Cd2Sn2Se3S in I4/mmm, at 1 gigapascals; DFT (PBE); calculated energy gap 0.0 eV